With DFT (LDA), we obtain for a substitutional indium impurity at the molybdenum site (next to 6 Se) in Mo2W2Se7Te (P3m1, trigonal) (site fraction 1/6) (remark: doubtful) a net magnetic moment of the simulation cell (spin only) of 0.001 μB and a highest spin magnetic moment among all atomic sites of 0.001 μB.
With DFT (LDA), we obtain for neutral hydrogen in an interstitial position in zinc-blende ZnS (simulation box of 32 atoms) a net magnetic moment of the simulation cell (spin only) of 0.993 μB and a highest spin magnetic moment among all atomic sites of 0.342 μB.
Calculations on a substitutional cadmium impurity at the indium site in InScSi2O7 (C2, monoclinic) (site fraction 1/4) with DFT-PBE yield a net magnetic moment of the simulation cell (spin only) of 1 μB and a highest spin magnetic moment among all atomic sites of 0.142 μB.
With r2SCAN+rVV10, we obtain for a substitutional selenium impurity at the chlorine site in K2O6BrCl (R3m, rhombohedral) (site fraction 1/4) a net magnetic moment of the simulation cell (spin only) of 1 μB and a highest spin magnetic moment among all atomic sites of 0.168 μB.
With DFT-PBE, we obtain for S substituting for N (4-fold site) in AlBN2 (Pm) (1 in 16) (remark: doubtful) a net magnetic moment of the simulation cell (spin only) of 0.407 μB and a highest spin magnetic moment among all atomic sites of 0.005 μB.
Calculations on N substituting for S (site 2 of 2) in Hg6S2Se3Te (P3m1) (1 in 8) with PBE+D3(BJ) (remark: doubtful) yield a net magnetic moment of the simulation cell (spin only) of 0.001 μB and a highest spin magnetic moment among all atomic sites of 0.000 μB.
With rev-vdW-DF2, we obtain for a neutral molybdenum vacancy in MoWS2Se2 (P-6m2, hexagonal) (simulation box of 24 atoms) (remark: doubtful: the moment doesn't fit the electron count, so bands are partly filled on this k-mesh) a net magnetic moment of the simulation cell (spin only) of 1.811 μB and a highest spin magnetic moment among all atomic sites of 0.264 μB.
With DFT-PBEsol, we obtain for Tl substituting for Pb in a sheet of PbI2 (1 in 12) a net magnetic moment of the simulation cell (spin only) of 1 μB and a highest spin magnetic moment among all atomic sites of 0.214 μB.
Calculations on a substitutional antimony impurity at the cadmium site in CsNiCl3-type CdCsBr3 (site fraction 1/6) with DFT-r2SCAN yield a net magnetic moment of the simulation cell (spin only) of 0.997 μB and a highest spin magnetic moment among all atomic sites of 0.365 μB.
Calculations on a neutral magnesium vacancy (site 2 of 2) in ZnCdMg2O4 (Pm, monoclinic) (+0.8% biaxial strain in the (001) plane of the ordered structure, 32-atom supercell) with PBEsol+U yield a net magnetic moment of the simulation cell (spin only) of 2 μB and a highest spin magnetic moment among all atomic sites of 0.286 μB.
Calculations on a substitutional vanadium impurity at the tungsten site in WSBr (F-43m, cubic) (site fraction 1/8) with BLYP (remark: doubtful) yield a net magnetic moment of the simulation cell (spin only) of 1 μB and a highest spin magnetic moment among all atomic sites of 0.582 μB.
Calculations on a substitutional silicon impurity at the nitrogen site in CuAu-ordered GaAlN2 (site fraction 1/16) with PW91 yield a net magnetic moment of the simulation cell (spin only) of 1 μB and a highest spin magnetic moment among all atomic sites of 0.200 μB.
With DFT-r2SCAN, we obtain for a substitutional nitrogen impurity at the oxygen site (next to 2 Cr and 1 Mn) in MnCrO4 (P2_1/m, monoclinic) (doped with 12.5% nitrogen) a net magnetic moment of the simulation cell (spin only) of 9 μB and a highest spin magnetic moment among all atomic sites of 2.868 μB.
Calculations on a substitutional tellurium impurity at the bromine site in SnCs2Br2I4 (I4/mmm, tetragonal) (site fraction 1/8) with DFT-PBE (remark: doubtful: the moment doesn't fit the electron count, so bands are partly filled on this k-mesh) yield a net magnetic moment of the simulation cell (spin only) of 1.247 μB and a highest spin magnetic moment among all atomic sites of 0.498 μB.
With DFT-PBEsol, we obtain for S substituting for N in a sheet of TiNI (1 in 8) (remark: doubtful) a net magnetic moment of the simulation cell (spin only) of 0.492 μB and a highest spin magnetic moment among all atomic sites of 0.047 μB.
With PBEsol+D3(BJ), we obtain for a neutral strontium vacancy in SnSrO3 (Imma, orthorhombic) (simulation box of 30 atoms) a net magnetic moment of the simulation cell (spin only) of 1.953 μB and a highest spin magnetic moment among all atomic sites of 0.216 μB.
Calculations on a neutral cesium vacancy (4-fold site) in anticotunnite Cs2Se (simulation box of 24 atoms) with r2SCAN+D3(BJ) yield a net magnetic moment of the simulation cell (spin only) of 0.910 μB and a highest spin magnetic moment among all atomic sites of 0.075 μB.
With SCAN, we obtain for a neutral lithium-on-niobium antisite (site 1 of 2) in Nb2LiNaO6 (R3, rhombohedral) (simulation box of 40 atoms) a net magnetic moment of the simulation cell (spin only) of 4 μB and a highest spin magnetic moment among all atomic sites of 0.721 μB.
With DFT-PBEsol, we obtain for a substitutional antimony impurity at the selenium site (next to 1 Hg and 3 Mg) in HgMgSe2 (P3m1, trigonal) (doped with 5.56% antimony) (remark: doubtful: the moment doesn't fit the electron count, so bands are partly filled on this k-mesh) a net magnetic moment of the simulation cell (spin only) of 0.571 μB and a highest spin magnetic moment among all atomic sites of 0.120 μB.
With DFT-PBEsol, we obtain for a neutral yttrium vacancy in AlYO3 (Imma, orthorhombic) (simulation box of 40 atoms) a net magnetic moment of the simulation cell (spin only) of 2.998 μB and a highest spin magnetic moment among all atomic sites of 0.428 μB.
With DFT-PBEsol, we obtain for a neutral silver-on-arsenic antisite in proustite (Ag3AsS3) (simulation box of 28 atoms) (remark: doubtful: the moment doesn't fit the electron count, so bands are partly filled on this k-mesh) a net magnetic moment of the simulation cell (spin only) of 0.704 μB and a highest spin magnetic moment among all atomic sites of 0.057 μB.
With DFT-r2SCAN, we obtain for a neutral Sn vacancy (site 3 of 4) in Sn2GeSi5 (Cm) (48-atom cell) (remark: doubtful) a net magnetic moment of the simulation cell (spin only) of 0.335 μB and a highest spin magnetic moment among all atomic sites of 0.041 μB.
With DFT-HSE06, we obtain for a substitutional sulfur impurity at the bromine site in a sheet of NiBr2 (site fraction 1/24) a net magnetic moment of the simulation cell (spin only) of 23 μB.
With DFT (LDA), we obtain for a neutral selenium-on-bismuth antisite (site 3 of 3) in nevskite (BiSe) (simulation box of 36 atoms) (remark: doubtful) a net magnetic moment of the simulation cell (spin only) of 0.016 μB and a highest spin magnetic moment among all atomic sites of 0.001 μB.
With PW91, we obtain for a substitutional carbon impurity at the fluorine site in rutile-type VF2 (+0.5% biaxial strain in the (001) plane, 1/16 doping) a net magnetic moment of the simulation cell (spin only) of 21 μB and a highest spin magnetic moment among all atomic sites of 2.674 μB.
With PBE+D3(BJ), we obtain for a substitutional antimony impurity at the sulfur site (site 3 of 5) in Sn3S5Se (P3m1, trigonal) (doped with 5% antimony) (remark: doubtful) a net magnetic moment of the simulation cell (spin only) of 0.119 μB and a highest spin magnetic moment among all atomic sites of 0.020 μB.
Calculations on a neutral phosphorus vacancy (site 2 of 4) in AlGaP2 (P1, triclinic) (simulation box of 32 atoms) with DFT-PBEsol (remark: doubtful: the moment doesn't fit the electron count, so bands are partly filled on this k-mesh) yield a net magnetic moment of the simulation cell (spin only) of 0.665 μB and a highest spin magnetic moment among all atomic sites of 0.102 μB.
With DFT-PBEsol, we obtain for Al substituting for Mn in Cr2MnO4 (I41/amd) (1 in 4) (remark: doubtful: the moment doesn't fit the electron count, so bands are partly filled on this k-mesh) a net magnetic moment of the simulation cell (spin only) of 8.555 μB and a highest spin magnetic moment among all atomic sites of 4.178 μB.
Calculations on a substitutional gold impurity at the magnesium site in MgO (doped with 3.7% gold) with DFT-r2SCAN yield a net magnetic moment of the simulation cell (spin only) of 1 μB and a highest spin magnetic moment among all atomic sites of 0.496 μB.
With DFT-PBE, we obtain for a neutral molybdenum vacancy in Mo2AlKO8 (P-3m1, trigonal) (simulation box of 36 atoms) a net magnetic moment of the simulation cell (spin only) of 2 μB and a highest spin magnetic moment among all atomic sites of 0.715 μB.
Calculations on a neutral Li interstitial in FeAl2O4 (Fd-3m) (28-atom cell) with DFT-r2SCAN yield a net magnetic moment of the simulation cell (spin only) of 0.153 μB and a highest spin magnetic moment among all atomic sites of 3.164 μB.
Calculations on a substitutional aluminum impurity at the tin site in SnRbCsI6 (F-43m, cubic) (site fraction 1/4) with DFT (LDA) (remark: doubtful) yield a net magnetic moment of the simulation cell (spin only) of 0.000 μB and a highest spin magnetic moment among all atomic sites of 0.000 μB.